Calculations on Ru<sub>2</sub>VO<sub>6</sub> (P2<sub>1</sub>) with r²SCAN+U yield a magnetic moment of 0.00 μB per atom.
With r²SCAN+rVV10, we obtain for KTl<sub>8</sub>SbTe<sub>6</sub> (I4/m) a magnetic moment of 0.00 μB per atom.
Calculations on Pu2C3-type Th<sub>2</sub>C<sub>3</sub> with r2SCAN yield a magnetic moment of 0.00 μB per atom.
With r²SCAN+rVV10, we obtain for CoNi2Zn2P2S2 (Amm2) (remark: the magnetic order is undecided) a magnetic moment of 0.00 μB per atom.
Calculations on Mg<sub>3</sub>Al<sub>3</sub>N<sub>5</sub> (P2<sub>1</sub>/c) with HSE06 yield a magnetic moment of 0.00 μB per atom.
Calculations on Zr₂VCrAs₂ (Pmc2₁) with r2SCAN yield a magnetic moment of 0.15 μB per atom.
Calculations on Ru<sub>2</sub>WO<sub>6</sub> (C2/m) with r2SCAN yield a magnetic moment of 0.00 μB per atom.
Calculations on Rb3Y2(AsO4)3 (C2/c) with r2SCAN yield a magnetic moment of 0.00 μB per atom.
With r²SCAN+U+rVV10, we obtain for NdNi₂SbO₆ (C2/m) (remark: 4f moments left out) a magnetic moment of 0.00 μB per atom.
Calculations on Ti<sub>2</sub>Nb<sub>3</sub>Fe<sub>10</sub>Sn<sub>5</sub> (Imm2) with r2SCAN yield a magnetic moment of 0.00 μB per atom.
Calculations on Na2CoFeO6 (C2/m) with r2SCAN (remark: the magnetic order is undecided) yield a magnetic moment of 0.50 μB per atom.
With r2SCAN, we obtain for AgWOF5 (C2/c) a magnetic moment of 0.00 μB per atom.
With r2SCAN, we obtain for Ca<sub>2</sub>LaAgFe<sub>4</sub>O<sub>12</sub> (R32) (remark: the magnetic order is undecided) a magnetic moment of 0.79 μB per atom.
Calculations on HfNb<sub>3</sub>Fe<sub>3</sub>RuAl<sub>16</sub> (P4mm) with r2SCAN (remark: the magnetic order is undecided) yield a magnetic moment of 0.25 μB per atom.
With r²SCAN+rVV10, we obtain for CaAlO(AsO<sub>4</sub>) (C2/c) a magnetic moment of 0.00 μB per atom.
Calculations on NaHgAs (P-62m) with r²SCAN+rVV10 yield a magnetic moment of 0.00 μB per atom.